First-principles data

We ran rev-vdW-DF2 on an ordered monolayer of the phosphonic acid C11H25O4P (R-PO(OH)2 → RPO3H* + ½ H2, R = 11-hydroxyundecyl) on (111) face of bare aluminum (4.15 × 10¹⁴ molecules/cm², 2 per cell) (remark: this kind of calculation missed its lab check) and found that its monolayer thickness (top atom of the uncoated surface to top atom of the molecules, excluding H) is 14.5 Å.

When an ordered monolayer of the carboxylic acid C3H6O2 (R-COOH → RCOO* + H*, R = ethyl, H* on a surface anion) on bare rutile TiO2(110) (5.23 × 10¹⁴ molecules/cm², 2 per cell) is calculated with rev-vdW-DF2 (remark: this kind of calculation missed its lab check; sensitive to the slab's thickness; not every molecule is bonded to the surface; protons moved, so the layer isn't quite the equation's product), the monolayer thickness (top atom of the uncoated surface to top atom of the molecules, excluding H) is 4.3 Å.